The reaction O-Sn(NMe2)(OH)2* + H2O → O-Sn(OH)3* + HNMe2 (co-reactant's ligand exchange; following O-H* + Sn(NMe2)4 → O-Sn(NMe2)3* + HNMe2 and then O-Sn(NMe2)3* + H2O → O-Sn(NMe2)2(OH)* + HNMe2 and then O-Sn(NMe2)2(OH)* + H2O → O-Sn(NMe2)(OH)2* + HNMe2; the grafted Sn is bonded to one O of the surface) on α-cristobalite SiO₂(101) surface with 4.9 single silanol groups/nm² (1.63 nm² cell) was studied in HSE06-D3(BJ)//r2SCAN+rVV10, where its vacuum-aligned lowest empty level of the slab after reaction and purge of any gaseous product equals -2.63 eV.